Simulation summary

LDA run on triclinic C11H8BrN3O (P-1), at a pressure of 4 GPa finished: hole mass (harmonic mean over directions) = 1.665 m_e
r2SCAN+D3(BJ) run on stibnite (antimony sulfide), (100) plane strained biaxially by -1.5% finished: hole mass (harmonic mean over directions) = 0.784 m_e, energy relative to the unstrained cell = 3.237 meV/atom, mean in-plane stress, positive in tension = -1.393 GPa
r²SCAN run on tetragonal BaCdAsF (P4/nmm), under uniaxial strain of +0.75% in the [001] direction finished: hole mass (harmonic mean over directions) = 0.423 m_e
HSE06+D3(BJ) run on monoclinic C4H6N6O3 (C2/c) (remark: doubtful) finished: hole mass (harmonic mean over directions) = 4.799 m_e
r²SCAN run on MgMnMo2O8 (P2), +1% biaxial strain in the (010) plane, other dimensions held finished: hole mass (harmonic mean over directions) = 1.560 m_e, largest spin moment on one atom = 4.389 μB, energy relative to the unstrained cell = 2.076 meV/atom, mean in-plane stress, positive in tension = 3.310 GPa
GGA-PBEsol run on monoclinic Zn2HgS2Te (Cm) finished: hole mass (harmonic mean over directions) = 0.143 m_e, shear modulus (Hill average) = 24.21 GPa, Young's modulus (Hill average) = 64.21 GPa, Poisson's ratio (Hill average) = 0.326, longitudinal speed of sound in a polycrystal = 3.930 km/s
WC run on tetragonal GeSc2Te4 (I-4) finished: hole mass (harmonic mean over directions) = 0.679 m_e
r²SCAN run on rhombohedral Zn3Y2O6 (R3m) (remark: doubtful) finished: hole mass (harmonic mean over directions) = 1.960 m_e
rev-vdW-DF2 run on hexagonal Ge2Bi2Te5 (P-3m1), -1.6% biaxial strain in the (0001) plane finished: hole mass (harmonic mean over directions) = 0.092 m_e, energy relative to the unstrained cell = 3.794 meV/atom, mean in-plane stress, positive in tension = -1.212 GPa
SOGGA run on triclinic C16H48Ge4Al2P2 (P-1) (remark: doubtful) finished: hole mass (harmonic mean over directions) = 3.431 m_e
r²SCAN run on Sc2Bi4O9 (C2/m) finished: hole mass (harmonic mean over directions) = 0.884 m_e
EV93 run on PH4Br (P4/nmm) finished: hole mass (harmonic mean over directions) = 2.580 m_e
vdW-DF2 run on monoclinic LiFeBr2I2 (C2), (001) plane strained biaxially by -0.75% finished: hole mass (harmonic mean over directions) = 2.242 m_e, largest spin moment on one atom = 3.533 μB
MS1 run on tetragonal Mg2Zn3S5 (I-4m2) finished: hole mass (harmonic mean over directions) = 0.568 m_e
GGA-PBEsol run on orthorhombic Li2Ga2Se3S (Fmm2) finished: hole mass (harmonic mean over directions) = 0.513 m_e
r²SCAN run on HgMn3Se3Te (P3m1) (remark: not the ground state) finished: hole mass (harmonic mean over directions) = 0.200 m_e, largest spin moment on one atom = 4.568 μB
LDA run on scheelite-type zirconium germanate, (001) plane strained biaxially by -1.5% (remark: doubtful) finished: hole mass (harmonic mean over directions) = 1.465 m_e
r²SCAN run on K2Li2HfS4 (C2/m), +1.12% shear strain between [010] and [001] (remark: doubtful) finished: hole mass (harmonic mean over directions) = 0.769 m_e
r²SCAN run on orthorhombic KCs3I4 (Cmmm) (remark: doubtful) finished: hole mass (harmonic mean over directions) = 1.259 m_e
GGA-PBEsol run on monoclinic Cd4Se3Te (Cm), (100) in-plane biaxial strain of +2.4%, no out-of-plane cell relaxation (remark: doubtful: the gap is so narrow that the bands may be inverted) finished: hole mass (harmonic mean over directions) = 0.123 m_e
HSE run on Ca2AuO2Cl (R-3m), +2% biaxial strain in the (0001) plane (remark: doubtful: the k-points may have missed a band edge, or a crossing of bands) finished: hole mass (harmonic mean over directions) = 1.607 m_e
r²SCAN run on monoclinic Ba2PbWO6 (C2/m) (remark: doubtful) finished: hole mass (harmonic mean over directions) = 0.437 m_e
GGA-PBEsol run on Ga2Si2O7 (C2/m), -1.2% uniaxial strain along [001] finished: hole mass (harmonic mean over directions) = 1.525 m_e, energy relative to the unstrained cell = 1.246 meV/atom, uniaxial stress, positive in tension = -2.879 GPa
BLYP run on cubic LiTiIrSn (F-43m) finished: hole mass (harmonic mean over directions) = 0.842 m_e, shear modulus (Hill average) = 49.30 GPa, Young's modulus (Hill average) = 131.3 GPa, elastic constant C11 = 174.9 GPa, elastic constant C12 = 107.2 GPa
GGA-PBEsol run on Ba4P2S (Fd-3m) finished: hole mass (harmonic mean over directions) = 1.626 m_e, shear modulus (Hill average) = 5.68 GPa, Young's modulus (Hill average) = 16.06 GPa, elastic constant C11 = 33.82 GPa, elastic constant C12 = 28.91 GPa
r²SCAN run on hexagonal SrHOCl (P63mc) (remark: doubtful) finished: hole mass (harmonic mean over directions) = 4.573 m_e
r2SCAN+rVV10 run on CaSnI4 (C2/m) finished: hole mass (harmonic mean over directions) = 0.658 m_e, shear modulus (Hill average) = 7.55 GPa, Young's modulus (Hill average) = 19.23 GPa, Poisson's ratio (Hill average) = 0.274
r2SCAN+D3(BJ) run on monoclinic C8H8N2S2 (C2/c), at a pressure of 3 GPa (remark: doubtful) finished: hole mass (harmonic mean over directions) = 1.530 m_e
GGA-PBEsol run on monoclinic MgAl2Se2S2 (C2) finished: hole mass (harmonic mean over directions) = 1.097 m_e, shear modulus (Hill average) = 19.20 GPa, Young's modulus (Hill average) = 49.92 GPa, Poisson's ratio (Hill average) = 0.300, longitudinal speed of sound in a polycrystal = 4.663 km/s
r²SCAN run on tetragonal MgZn2WN4 (I-42m) (remark: doubtful) finished: hole mass (harmonic mean over directions) = 0.877 m_e
rVV10 run on monoclinic C4H7N3Se2 (P21/c) (remark: doubtful: the cells may differ in a second way, such as a distortion that only some of them made, so their differences needn't come from the stated change) finished: hole mass (harmonic mean over directions) = 0.875 m_e
HSEsol run on rhombohedral magnesium aluminum oxide (R3m), under uniaxial strain of -2.4% in the [11-20] direction (remark: doubtful) finished: hole mass (harmonic mean over directions) = 1.782 m_e